Calculated properties

α-molybdenum monoboride | r²SCAN+SOC (remark: not checked against measurements) | aa component of the squared intraband plasma frequency, (ħω_p,aa)² 34.5 eV² | square of the intraband plasma energy along the c axis 22.8 eV²